Calculated properties

At the r2SCAN+rVV10 level, ScPdRbCl6 (#149) shows a Pd magnetic moment of 1.25 μ_B and a Cl magnetic moment of 0.10 μ_B.
At the r2SCAN+rVV10 shifted to the HSE06 gap level, BiHoRb2S4 (#10) (remark: 4f levels left out) shows a direct optical absorption onset E_onset at 1 μm⁻¹ of 3.12 eV, a calculated absorption edge offset above Eg of 0.36 eV, a direct optical absorption onset E_onset at 10 μm⁻¹ of 3.68 eV, a 589 nm absorption coefficient due to k-conserving transitions of 0.00 per μm and a theoretical maximum power conversion efficiency of a 0.5 μm thick solar cell from direct absorption of 3.2 %.
According to r2SCAN meta-GGA, Sr4Zn2In (R-3m) has a magnitude of the In quadrupole coupling constant of 11.8 MHz and a max. NQR freq. (In) of 1.97 MHz.
At the r2SCAN meta-GGA level, InCu2S3 (#9) shows a bulk modulus B of 78 GPa.